Zr4RuRh (P4/mmm), (101) surface, 15.6 Å film by r2SCAN+SOC → electron work function 3.01 eV
ZrFeSb (11-20) (P6_3mc), film thickness 10.8 Å by HISS → calculated VBM–CBM gap 0.00 eV
FeCoGaSi (110) (F-43m), film thickness 5.9 Å by LDA → electron work function 5.12 eV
ZrTi3Nb2Sb2 (I4mm) by RPA@r2SCAN → ΔE_mix vs. P4/mmm Ti2NbSb and P4/mmm Zr2NbSb 29.09 meV/atom
Ca2Ru3O8 (P1), N(O) center (site 7 of 8), 1 of 16 replaced by r²SCAN → substitutional energy 2.76 eV
CuBiSF2 (Cmcm) by HSE06 → atomic volume 18.4 Å³/atom
BaCa2MgSnSiO8 (P3) by r²SCAN (remark: doubtful) → directionally averaged hole effective mass (harmonic mean) 2.740 m_e
YPtCuGa2 (P4/nmm), Au substituting for Pt, 1 in 6 by PET-OMAD-S (machine-learned potential) (remark: doubtful: it relaxed to a cell whose proportions differ from the given one's by over 8%) → substitutional energy 0.75 eV